We ran HISS on interstitial H near the interface of Al2O3 on GaN(0001) (2.0 Å into the amorphous Al2O3 from interface 2, the N face, (000-1), of GaN against Al2O3, bonded to 1 O at charge +1, bonded to 2 Al at charge -1, Fermi level at the VBM of GaN, against H2 molecules) (remark: one site in one model; not checked against measurements) and found that its formation energy of the +1 charge state is -2.08 eV and its formation energy of the 0 charge state is 2.56 eV. We ran r2SCAN on amorphous indium gallium zinc oxide (In:Ga:Zn = 1:4:1 in atomic ratio) with interstitial chlorine (relative to ½Cl2 with EF at the conduction band minimum, for a site whose q = -1 configuration is chloride, Cl bridging Ga at 2.30 Å and In at 2.55 Å) (remark: a learned potential made the glass; not checked against measurements; one site in one model; includes a lasting rearrangement of the glass) and found that its energy required to form the defect in charge state -1 is -0.75 eV. When one added water molecule (whole or as two hydroxyls) in amorphous In-Ga-Zn oxide (In:Ga:Zn = 3:2:1) (at a site beside a void where it rests at charge 0 as two hydroxyls, with O bonded to In at 2.19 Å, In at 2.27 Å, In at 2.38 Å, and O bonded to Ga at 1.96 Å, Ga at 2.02 Å, Fermi level at the conduction band minimum, against water vapour) is calculated with DD-PBE0 (remark: a learned potential made the glass; not checked against measurements, and a related check on crystals missed; without dispersion; one site in one model), the energy required to form the defect in charge state 0 is -0.25 eV. When the AlH[CH3C(NCH3)2] adsorbate on the (111) facet of Cu (Me-amd: N,N'-dimethylacetamidinate) is calculated with rev-vdW-DF2 (remark: this method missed its lab check), the formation energy (reference phases: Al(s), CH4(g), NH3(g), H2(g)) is 2.42 eV. When CHCHC adsorbed on Rh(211) already carrying 5.6 O adatoms per square nanometre (lateral cell area: 1.07 nm²) is calculated with r2SCAN+rVV10//rev-vdW-DF2 (remark: the same calculation in rev-vdW-DF2 missed its lab check on clean surfaces; the search may have missed a lower arrangement of the layer; the slab's lower magnetic state isn't used), the energy of formation from CH4(g) and H2(g) is 3.45 eV and the adsorption energy relative to that on the clean surface (positive = destabilized) is 0.86 eV. When amorphous indium gallium oxide (2:1 In:Ga) with one O replaced by N (O site, original bond lengths 1.83 Å (Ga), 2.03 Å (In), 2.11 Å (In), Fermi energy at the CBM, relative to ½N2 and ½O2) is calculated with HSE06 (remark: a learned potential made the glass; not checked against measurements, and a related check on crystals missed; a single hole may be bound too weakly; one site in one model), the energy required to form the defect in charge state 0 is 4.77 eV. When amorphous indium gallium zinc oxide (In:Ga:Zn = 2:1:1 in atomic ratio) with interstitial oxygen (at a site where it rests at charge 0 as a peroxide ion, with O bonded to In at 2.25 Å, In at 2.38 Å, In at 2.43 Å, and O bonded to In at 2.27 Å, Ga at 2.34 Å, In at 2.47 Å, Fermi level at the conduction band minimum, against ½O2) is calculated with DD-PBE0 (remark: a learned potential made the glass; not checked against measurements, and a related check on crystals missed; a single hole may be bound too weakly; one site in one model; includes a lasting rearrangement of the glass), the energy required to form the defect in charge state -1 is -0.14 eV. We ran r2SCAN+rVV10//rev-vdW-DF2 on RuO(CH3)F3* on Ru(0001) (remark: the same calculation in rev-vdW-DF2 missed its lab check) and found that its formation energy w.r.t. Ru(s) + CH4(g) + HF(g) + H2O(g) + H2(g) is 0.02 eV. When an adsorbed H atom on Si-terminated tetragonal MoSi2(112) in the presence of preadsorbed O (7.3 atoms nm⁻²) (lateral cell area: 1.24 nm²) is calculated with r2SCAN+rVV10//rev-vdW-DF2 (remark: the same calculation in rev-vdW-DF2 missed its lab check on clean surfaces; the surface itself rearranges; the layer rearranges into a lower form than its reference; the layer has a lower arrangement that the search missed; may include a further rebuilding of the surface), the energy of formation from H2(g) is -0.61 eV and the adsorption energy relative to that on the clean surface (positive = destabilized) is 0.01 eV. We ran HISS on SiO2/GaN(1-100) interface with a nearby nitrogen vacancy (1.8 Å into the GaN from interface 2, at a site bonded to 4 Ga, Fermi level at the VBM of GaN, against N2 molecules) (remark: one site in one model; not checked against measurements) and found that its formation energy of the +3 charge state is -1.18 eV, its formation energy of the 0 charge state is 3.88 eV, its formation energy of the -1 charge state is 7.51 eV and its formation energy of the -3 charge state is 17.99 eV. We ran HSE06 on interstitial H near the interface of Al2O3 on As-terminated In0.5Ga0.5As(001) (1.6 Å into the In0.5Ga0.5As from interface 2, the lower As-terminated (001) face of In0.5Ga0.5As against Al2O3, bonded to 1 As at charge +1, bonded to 1 As at charge -1, Fermi level at the VBM of In0.5Ga0.5As, against H2 molecules) (remark: one site in one model; not checked against measurements) and found that its formation energy of the +1 charge state is -0.25 eV and its formation energy of the 0 charge state is 0.39 eV. We ran rev-vdW-DF2 on Ti(NH2)Cl3* on N/Ti-terminated TiN(100) (remark: this method missed its lab check) and found that its formation energy (reference phases: Ti(s), HCl(g), NH3(g), H2(g)) is -8.00 eV.